TaNbCo₄ (space group P6̄m2) (antiferromagnetic order between adjacent (112̄0) planes) was studied in GGA-PBEsol (remark: doubtful), where its net moment equals 0.11 μB per atom. Within GGA-PBE, MnFe₂Ni₉ (space group P4/mmm) (+1% biaxial (001) strain at constant perpendicular cell length) is found to have a net moment of 1.20 μB per atom. VPt2Se6 (space group C2/m) (-4.5% biaxial strain in the (001) plane, other dimensions held) was studied in PBE+rVV10L, where its net moment equals 0.15 μB per atom. Within r²SCAN, Co₃PbC (space group Pm3̄m) is found to have a net moment of 0.63 μB per atom.